First-principles data

alpha-TiCl3 in R-3, Cd substituting for Ti, 25% Cd by PBE+D3(BJ) (remark: doubtful) => density of states within about 0.4 eV of the Fermi level 0.515 states/eV per atom, spin polarisation near the Fermi level 71.86 %